First-principles data

Calculations on holes in Ba2AlH7 [C2/c] with HSE06 with spin–orbit coupling yield a Seebeck coefficient S at T = 300 K and doping concentration 1e+18 cm⁻³ of 629 uV/K, a Seebeck coefficient S at T = 300 K and doping concentration 1e+19 cm⁻³ of 432 uV/K, a Seebeck coefficient S at T = 300 K and doping concentration 1e+20 cm⁻³ of 245 uV/K and a Seebeck coefficient S at T = 300 K and doping concentration 1e+21 cm⁻³ of 95 uV/K.
Calculations on holes in Nb3S5 [P1] with r2SCAN with spin–orbit coupling (remark: The undoped crystal's own electrons and holes change the coefficient by 10 μV/K or more up to 10²⁰ per cm³ at 300 K, up to 10²⁰ at 600 K and up to 10²¹ at 900 K, and the second set's often at heavier doping and lower temperature too. Those values hang on the overlap, and on giving electrons and holes the same relaxation time. r2SCAN can close a real gap. HSE06 gives these bands no gap) yield a Seebeck coefficient S at T = 600 K and doping concentration 1e+18 cm⁻³ of 24 uV/K, a Seebeck coefficient S at T = 600 K and doping concentration 1e+19 cm⁻³ of 27 uV/K, a Seebeck coefficient S at T = 600 K and doping concentration 1e+20 cm⁻³ of 56 uV/K and a Seebeck coefficient S at T = 600 K and doping concentration 1e+21 cm⁻³ of 63 uV/K.
With r2SCAN with spin–orbit coupling, we obtain for holes in Sn₃As₄ [P4̄3m] (remark: The undoped crystal's own electrons and holes change the coefficient by 10 μV/K or more up to 10¹⁹ per cm³ at 900 K, and the second set's often at heavier doping and lower temperature too. Those values hang on the gap, and on giving electrons and holes the same relaxation time. r2SCAN usually makes a gap too narrow. HSE06 gives these bands a gap of 1.09 eV) a Seebeck coefficient S at T = 300 K and doping concentration 1e+18 cm⁻³ of 642 uV/K, a Seebeck coefficient S at T = 300 K and doping concentration 1e+19 cm⁻³ of 444 uV/K, a Seebeck coefficient S at T = 300 K and doping concentration 1e+20 cm⁻³ of 248 uV/K and a Seebeck coefficient S at T = 300 K and doping concentration 1e+21 cm⁻³ of 69 uV/K.
Calculations on electrons in ilmenite AgSbO₃ with HSE06 with spin–orbit coupling yield a Seebeck coefficient S at T = 900 K and doping concentration 1e+18 cm⁻³ of -474 uV/K, a Seebeck coefficient S at T = 900 K and doping concentration 1e+19 cm⁻³ of -279 uV/K and a Seebeck coefficient S at T = 900 K and doping concentration 1e+20 cm⁻³ of -111 uV/K.
Calculations on Sc₃YO₆ [P2₁/m] with r2SCAN meta-GGA yield a clamped-ion dielectric permittivity ε(∞) of 4.51, an ε0 − ε∞ of 15.3, a refractive index n of 2.12, a Δn of 0.082, an optical reflectivity at photon energies below Eg of 0.130 and an αe of 14.8 Å³ per formula unit.
Calculations on 2H-MoTe₂ [P6₃/mmc] with r2SCAN+rVV10 and r2SCAN yield a position of the strongest Raman peak of 178 cm-1, an area percentage of the strongest Raman peak of 95, a scattering efficiency per unit path length and solid angle of the strongest Raman peak of 9600 ×10⁻⁹ per cm per sr, a sum of the scattering efficiencies of all Raman lines of 10000 ×10⁻⁹ per cm per sr and a Tr(ε∞)/3 of 15.46. Experiment gives MoTe2 (P63/mmc) an electronic permittivity of 8.4 (2H, along c, from reflectance at 1.6 um, at liquid-nitrogen temperature).
With r2SCAN+rVV10, we obtain for BaNaP [P6̄2m] (calculated at 600 K) a median phonon MFP for thermal transport of 14 nm, a thermal-conductivity-weighted median phonon group velocity of 2.3 km/s and a median relaxation time of heat-carrying phonons of 6.2 ps.
Calculations on Pr₃Li₄Ge₄ [Immm] with r2SCAN meta-GGA yield an intraband plasma frequency Ωp of 2.7 eV, an rms Fermi velocity of 0.50 ×10⁶ m/s, a logarithmic average phonon frequency ω_log of 15 meV, an α²F(ω)/ω-weighted RMS phonon energy of 21 meV, an EPC constant λ × second moment of the phonon energy ⟨ω²⟩ of 120 meV² and a phonon energy ħω where cumulative λ(ω) reaches λ/2 of 15 meV.